{"formula": "Sn-Pb compound SnPb", "sg": "#119", "xc": "RPA@r2SCAN", "energy of mixing from Sn and Pb in the I41/amd structure [meV/atom]": 33.44}